Calculated properties

Formula  Symmetry  Case  Method  Remark  Result
β-Si3N4(0001) with 6.0 NH2/nm² and 6.0 NH/nm²  -  band of the antisymmetric deformation of CH3 bonded to Si (2 modes per cell) at the reacting site after the step N-H* + SiMe2(NMe2)2 → N-SiMe(NMe2)2* + CH4, cell area 1.5 nm²  r2SCAN+rVV10  the product may have lower forms  contrib. of named motion to band 73 %
ZnS  No. 216  (111) coherent twin boundary, rotation twin, in-plane biaxial strain of −2%  PBEsol on r2SCAN geometries  -  potential energy offset for electrons across the fault, cation-face side minus anion-face side -0.002 eV
amorphous Ga-Zn oxide (Ga:Zn = 1:1)  -  Zn atom (bonded to 4 O; 3.78 Å from the defect) at interstitial H (charge -1; as H on metal; nearest metals Zn at 1.7 Å, Zn at 1.8 Å, Ga at 2.5 Å, Zn at 3.1 Å and Ga at 3.3 Å)  HSE06 on r2SCAN geometries  such values missed their lab check; a learned potential made the glass; usually not the lowest form at this charge  ⁶⁷Zn quadrupole coupling constant (C_Q) 13.6 MHz
atomic Ir adsorbed on Ir(111) precovered with 7.8 CO per nm²  -  surface cell area 1.03 nm²  rev-vdW-DF2  -  Bader charge on the adsorbate (net) 0.26 e; change in surface work function after adsorption -0.01 eV; ω_max of the adsorbate (harmonic) 192 1/cm
Ru2Al3  No. 139  Al-site Mg (Mg_Al), Wyckoff position 2a of Al  RPBE + defect scattering theory  not checked against measurements  direction-averaged residual resistivity per atomic percent in the dilute limit 1.95 μΩ cm per at.%
ordered Hf0.5Zr0.5O2  No. 7  Hf-site Mg complexed with a vacancy on the O sublattice (Mg_Hf–V_O), polar orthorhombic phase, Hf and Zr in alternate (001) planes, charge -2, on the O site with 2 Hf at 2.13 to 2.25 Å and 2 Zr at 2.13 to 2.26 Å, atom: O with 2 Zr at 2.06 to 2.22 Å, 1 Hf at 2.21 Å and 1 Mg at 2.22 Å, 2.2 Å from the defect  r²SCAN  the vacancy's electrons may be shared out unevenly  QTAIM atomic charge of O in the ground state -1.39 e; O Bader charge variation ΔQ with respect to the perfect lattice -0.05 e
gas-phase dissociative electron attachment e⁻ + IrCp(thf) → Ir(thf)⁻ (as loosely held pieces) + Cp  -  thf: tetrahydrofuran  PBE0-D3(BJ)//ωB97X-D3(BJ)  not checked against measurements; a ground state's spin is unsure  thermochemical onset at 0 K 2.27 eV
Cu(110) at zero adsorbate coverage  -  etch step CH3Cl(g) → CH3 (on 2 Cu) + Cl (on 2 Cu) (CH3Cl breaking its C-Cl bond), 1.08 nm² surface cell  r2SCAN+rVV10  a structure isn't fully relaxed  zero-point vibrational energy correction to the barrier from the adsorbed state -0.09 eV; zero-point energy correction to the transition-state energy, relative to the separated reactants -0.07 eV